First-principles data

1. InN (space group F-43m), (110) surface, 7.1 Å film: revPBE+D3(BJ) valence band maximum below the vacuum level 5.12 eV
2. (100) Mo5W surface (space group P2/m), d_slab = 10.8 Å: PET-OMat-S (machine-learned potential) surface energy σ 3.04 J/m²
3. (001) HZO surface (space group P21), d_slab = 5.2 Å: PET-MAD-S 1.6+D3(BJ) (machine-learned potential) surface energy σ 3.04 J/m²
4. (101) dinickel boride surface (space group I4/mcm), d_slab = 4.8 Å: vdW-DF2 workfunction 5.01 eV